Calculated properties

* rhombohedral Al4N3As (#166): r2SCAN volume 10.8 Å³ per atom
* orthorhombic ZrCuAl (#74): HSE06 net moment 0.38 μB per atom
* monoclinic Li2Ga2SeS3 (#5): rev-vdW-DF2 energy of formation -1.08 eV per atom
* orthorhombic Hg3S2Se (#36): r2SCAN bulk modulus 55 GPa
* trigonal CdZn5Se2Te4 (#156): LDA hole mass (harmonic mean over directions) 0.200 m_e
* rhombohedral Rb3K3TeS2Se3 (#146), +0.75% uniaxial strain parallel to [1-100]: HSE06 lowest optical phonon at the zone centre (negative if imaginary) 41.08 cm⁻¹
* tetragonal TiSi3C4 (#115): PBEsol hole mass (harmonic mean over directions) 0.653 m_e, shear modulus (Hill average) 94.66 GPa, Young's modulus (Hill average) 246.0 GPa, elastic constant C11 430.1 GPa, elastic constant C12 42.06 GPa
* cubic MgZrPdZn (#216): PET-OMat-S (machine-learned potential) volume 17.6 Å³ per atom